With MACE-MPA-0+D3(BJ) (machine-learned potential), we obtain for Al$_{6}$Se$_{5}$S (#156) an atomic volume of 24.3 Å3/atom.
With PET-OMat-S (machine-learned potential), we obtain for W2Pt4Ni3 (C2/m) (-2.4% uniaxial strain along [100]) an E(ε) − E(0) of 6.029 meV per atom and a uniaxial tensile stress (negative in compression) of -5.836 GPa.
Calculations on Ga$_{4}$Al$_{3}$InAs$_{6}$P$_{2}$ (#8) with PBEsol yield an electron effective mass m* of 0.12 m0.
Calculations on indium aluminum tungsten oxide (InAlWO6) (P-31c) with r2SCAN yield a harmonic mean of the directional hole effective masses of 1.762 m0.
With PET-MAD-S 1.6 (machine-learned potential), we obtain for PdPt$_{2}$AgO$_{6}$ (#65) (+1.6% (001) biaxial strain) an atomic volume of 11.8 Å3/atom.
With r2SCAN, we obtain for a two-dimensional crystal of cadmium dibromide a mean 2D Young's modulus of 26.13 N/m.
Calculations on Hg$_{2}$TlAlCl$_{4}$ (#8) with PBEsol yield a mass per unit volume of 5.216 g cm⁻³, a ⟨d$_{NN}$⟩ of 2.515 Å, a lattice parameter along the a axis of 6.102 Å, a cell parameter along the b axis of 13.00 Å, a unit-cell parameter c of 6.287 Å and a β (conventional cell) of 98.59 °.
Calculations on Ba$_{2}$SrY$_{3}$Ag$_{3}$Al$_{3}$ (#44) with HSE12 yield a density of states within about 0.4 eV of the Fermi energy of 0.535 states/eV per atom.
Calculations on Ni$_{2}$GeSi (#129) (-1.5% (001) biaxial strain) with TASK (remark: doubtful) yield a density of states within about 0.2 eV of the Fermi energy of 0.269 states/eV per atom.
Calculations on PPbF7 (P-1) with rVV10 yield an atomic volume of 12.7 Å3/atom.
Calculations on Zr4MoGa (P4/mcc) with PBEsol yield a lowest q = 0 optical phonon frequency ν$_{opt}$ (minus sign if imaginary) of 25.68 cm⁻¹.
With r2SCAN, we obtain for NaB$_{6}$C (#38) an electron effective mass m* of 0.35 m0.